Calculated properties

near-surface diffusion of F deeper into Co/Si-terminated CoSi(100), adsorbed fluorine at 5.1 atoms per nm² (4 per cell), only the most loosely bound atom leaving the adlayer, from its most favorable surface site to its most favorable site at most 2.15 Å below the surface by RPBE on rescaled rev-vdW-DF2 geometries (remark: not checked against measurements; the saddle leads to a state with another adatom moved) -> overall classical barrier height (ZPE excluded) 4.90 eV
wurtzite ZnO alloyed with Cd at 25% of the cation sites, ε = +2% (biaxial), (0001) film, Zn36Cd12O48 SQS supercell, collective wurtzite-to-wurtzite inversion via the layered-hexagonal geometry by LDA (remark: not checked against measurements) -> polarization switching barrier 152.2 meV per formula unit, energy of the polarization-reversed state with respect to the starting state, for a fixed dopant arrangement 0.6 meV per formula unit, Psp (half the switching charge along c) 72.5 μC/cm2